Computed values

Within DFT-r2SCAN, SnGe2Si3N8 (space group Pm) is found to have a lattice parameter along the a axis of 7.866 angstrom, a b-axis length of 3.040 angstrom and a unit cell dimension c of 7.986 angstrom. Within DFT-r2SCAN, W_Fe in bcc Fe (1 in every 32 substituted) is found to have a lattice parameter along the a axis of 2.866 angstrom, an average distance from the dopant site to its 8 nearest neighbors of 2.516 angstrom and a change in cell volume per atom of -0.098 %. Ga_Zn (site 1 of 2) in Zn2Hg3Mg2Te7 (space group P1) (1 in every 4 substituted) was studied in DFT-r2SCAN, where its lattice parameter along the a axis equals 4.564 angstrom, its b-axis length equals 10.15 angstrom, its unit cell dimension c equals 11.13 angstrom, its average distance from the dopant site to its 4 nearest neighbors equals 2.752 angstrom and its change in cell volume per atom equals 1.335 %. Within HSE06+D3, LiOH (space group P4/nmm) is found to have a lattice parameter along the a axis of 3.472 angstrom and a unit cell dimension c of 4.162 angstrom. Experimentally, LiOH (P4/nmm) has a = 3.56, c = 4.34 Å (tetragonal).